First-principles data

crystal; symmetry; theory; remark; result; measured
Ca2As3PN8; P1, no. 1; r²SCAN; -; "mean electronic relative permittivity 4.567; long-wavelength refractive index (mean over directions) 2.137"; -
Sc2InAl2N5; I4mm; GGA-PBEsol; doubtful; "mean electronic relative permittivity 8.751; long-wavelength refractive index (mean over directions) 2.958"; -
rock-salt SrS; -; GGA-PBEsol; -; "mean electronic relative permittivity 4.848; long-wavelength refractive index (mean over directions) 2.202; birefringence (extraordinary less ordinary index) 0.000"; electronic permittivity = 4.4 (rock-salt), refractive index = 2.107 (at 589 nm, 298 K)
Sr2Ba2SSe3; Pmmm, no. 47; r2SCAN+D3(BJ)-ATM; -; "mean electronic relative permittivity 4.666; long-wavelength refractive index (mean over directions) 2.160"; -